DFT results

r2SCAN run on InGaZnO₄ (amorphous, low density, 5.24 g/cm³), O atom (bonded to 1 In and 2 Ga; to 1 In, 1 Ga and 1 Zn without the defect; 2.55 Å from the defect) at an O vacancy holding one H (charge -1; as H on metal; the missing O was bonded to 1 In, 1 Ga and 1 Zn; nearest metals Zn at 1.5 Å, Ga at 1.9 Å, In at 2.2 Å, Zn at 2.7 Å and In at 3.1 Å) (remark: not checked against measurements; a learned potential made the glass; metals trap two of the electrons, and in HSE06 such forms are almost never as stable as charge +1; without the cell's charged background, about 0.2 eV higher per unit of positive charge; with the core hole its sign may differ) finished: initial-state ΔBE(O 1s) vs. the O mean in the defect-free film = -0.10 eV, ΔEB(O 1s, initial state) with respect to the same site in the defect-free cell = -0.40 eV